We ran HSE06 on HfCaBaO₄ (Cmcm) and found that its formation energy is -3.26 eV per atom.